Computed values

Within PET-OMat-S (machine-learned potential), CaHfN₂ [I4₁/amd, tetragonal] (remark: without LO-TO splitting) is found to have a highest phonon wavenumber at q = 0 (without LO–TO splitting) of 533 cm^-1.
InBAl₃N₅ [R3m, rhombohedral] was studied in PBEsol (remark: without LO-TO splitting), where its highest phonon wavenumber at q = 0 (without LO–TO splitting) equals 1104 cm^-1.
Within r²SCAN, HfRu₂Si₂ [I4/mmm, tetragonal] (remark: without LO-TO splitting) is found to have a highest phonon wavenumber at q = 0 (without LO–TO splitting) of 520 cm^-1.
SnAs [P63/mmc] was studied in PET-OMAD-S (machine-learned potential) (remark: without LO-TO splitting), where its highest phonon wavenumber at q = 0 (without LO–TO splitting) equals 169 cm^-1.
HgZnSn2Bi4 [I-4] was studied in SevenNet-l3i5 (machine-learned potential) (remark: without LO-TO splitting), where its highest phonon wavenumber at q = 0 (without LO–TO splitting) equals 138 cm^-1.
Sc₃Ti₃Ru₂Al₄ [I4/mmm, tetragonal] (strained +6.75% in shear between [100] and [001]) was studied in PET-MAD-S 1.6 (machine-learned potential) (remark: without LO-TO splitting), where its highest phonon wavenumber at q = 0 (without LO–TO splitting) equals 355 cm^-1.
TaRh2Al [Fm-3m] was studied in MACE-MPA-0 (machine-learned potential) (remark: without LO-TO splitting), where its highest phonon wavenumber at q = 0 (without LO–TO splitting) equals 245 cm^-1.
SrBeSbH [P3m1, trigonal] was studied in HSE06 (remark: without LO-TO splitting), where its highest phonon wavenumber at q = 0 (without LO–TO splitting) equals 1507 cm^-1.
Within PBEsol, Y₂ZnAl [P4/mmm, tetragonal] (remark: without LO-TO splitting) is found to have a highest phonon wavenumber at q = 0 (without LO–TO splitting) of 238 cm^-1.
Within HSE06, YNi2Si2 [I4/mmm] (+1% biaxial strain in the (110) plane) (remark: without LO-TO splitting) is found to have a highest phonon wavenumber at q = 0 (without LO–TO splitting) of 365 cm^-1.
Cu₂SnSb [R3̄m, rhombohedral] (at the lattice parameters of Au₂SnSb) was studied in PBEsol (remark: without LO-TO splitting), where its highest phonon wavenumber at q = 0 (without LO–TO splitting) equals 107 cm^-1.
Within HSE06, Ga₃Al₂AsSb₄ [Imm2, orthorhombic] (under uniaxial strain of +1.5% in the [010] direction) (remark: without LO-TO splitting) is found to have a highest phonon wavenumber at q = 0 (without LO–TO splitting) of 346 cm^-1.
Within r²SCAN+rVV10, Sn₂PbGeSe₂Te₂ [Pm, monoclinic] ((001) in-plane biaxial strain of +1.6%) (remark: without LO-TO splitting) is found to have a highest phonon wavenumber at q = 0 (without LO–TO splitting) of 194 cm^-1.
Ge₃S₅Se [Cm, monoclinic] was studied in HSE06+D3(BJ) (remark: without LO-TO splitting), where its highest phonon wavenumber at q = 0 (without LO–TO splitting) equals 405 cm^-1.
Within r²SCAN, Rb₂HfBr₄I₂ [C2/m, monoclinic] (at the lattice parameters of Rb₂TiBr₄I₂) (remark: without LO-TO splitting) is found to have a highest phonon wavenumber at q = 0 (without LO–TO splitting) of 199 cm^-1.
Pt₂AgAu [P2/m, monoclinic] was studied in SevenNet-0 (machine-learned potential) (remark: without LO-TO splitting), where its highest phonon wavenumber at q = 0 (without LO–TO splitting) equals 170 cm^-1.
Within r²SCAN, Ta₂WMo [F4̄3m, cubic] (remark: without LO-TO splitting) is found to have a highest phonon wavenumber at q = 0 (without LO–TO splitting) of 219 cm^-1.
NaK₂Cl₃ [I4/mmm, tetragonal] was studied in r²SCAN (remark: without LO-TO splitting), where its highest phonon wavenumber at q = 0 (without LO–TO splitting) equals 191 cm^-1.
hcp Ru [P63/mmc] (-1.5% uniaxial strain along [0001]) was studied in PBEsol (remark: without LO-TO splitting), where its highest phonon wavenumber at q = 0 (without LO–TO splitting) equals 288 cm^-1.
Heusler NbCo₂Al ((001) in-plane biaxial strain of -0.8%) was studied in MACE-MPA-0 (machine-learned potential) (remark: without LO-TO splitting), where its highest phonon wavenumber at q = 0 (without LO–TO splitting) equals 330 cm^-1.
Ag₂SbAlS₄ [I4̄, tetragonal] was studied in HSE06 (remark: without LO-TO splitting), where its highest phonon wavenumber at q = 0 (without LO–TO splitting) equals 402 cm^-1.
ZrTiWSi6 [P2] was studied in PET-OMAD-S (machine-learned potential) (remark: without LO-TO splitting), where its highest phonon wavenumber at q = 0 (without LO–TO splitting) equals 391 cm^-1.
Within SevenNet-l3i5 (machine-learned potential), MgScCu4 [F-43m] (+2% uniaxial strain along [111], other dimensions held) (remark: without LO-TO splitting) is found to have a highest phonon wavenumber at q = 0 (without LO–TO splitting) of 292 cm^-1.
Within r²SCAN, Rb₂Sb₂STe₂Se [P1, triclinic] (remark: without LO-TO splitting) is found to have a highest phonon wavenumber at q = 0 (without LO–TO splitting) of 333 cm^-1.
AgNaSn2I6 [R3] was studied in SevenNet-0 (machine-learned potential) (remark: without LO-TO splitting), where its highest phonon wavenumber at q = 0 (without LO–TO splitting) equals 116 cm^-1.
NaCaCdP [F4̄3m, cubic] was studied in PBEsol (remark: without LO-TO splitting), where its highest phonon wavenumber at q = 0 (without LO–TO splitting) equals 187 cm^-1.
Within PBEsol, NaSr₂CsCl₆ [R3, rhombohedral] (at the lattice parameters of NaSr₂TlCl₆) (remark: without LO-TO splitting) is found to have a highest phonon wavenumber at q = 0 (without LO–TO splitting) of 254 cm^-1.
Within LDA, CaZnSn [P6₃mc, hexagonal] (at 0.5 GPa) (remark: without LO-TO splitting) is found to have a highest phonon wavenumber at q = 0 (without LO–TO splitting) of 235 cm^-1.
Within r²SCAN, NbCu₃ [P4/nmm, tetragonal] (remark: without LO-TO splitting) is found to have a highest phonon wavenumber at q = 0 (without LO–TO splitting) of 250 cm^-1.
Within PBEsol, Al2Cu3Ge [R-3m] (remark: without LO-TO splitting) is found to have a highest phonon wavenumber at q = 0 (without LO–TO splitting) of 341 cm^-1.
Within rVV10, Ti₂WMoS₂Se₆ [Pmm2, orthorhombic] ((010) in-plane biaxial strain of -1%) (remark: without LO-TO splitting) is found to have a highest phonon wavenumber at q = 0 (without LO–TO splitting) of 364 cm^-1.
MgCdZn₂S₄ [P4̄2m, tetragonal] ((001) in-plane biaxial strain of +2%) was studied in PET-OMAD-S (machine-learned potential) (remark: without LO-TO splitting), where its highest phonon wavenumber at q = 0 (without LO–TO splitting) equals 343 cm^-1.